First-principles data

Task: estimate the HSE06 hybrid DFT result for a Sb-for-Si substitution at a Si dangling bond whose Si is back-bonded to two C and one N, near the nitrided SiO<sub>2</sub>/4H-SiC(11-20) interface (0.7 Å into the 4H-SiC from interface 1) (remark: one site in one model; one charge is only metastable; its depth differs with its charge; this method missed its lab check).
Answer: transition level above valence band of 4H-SiC (-1/-2) 4.00 eV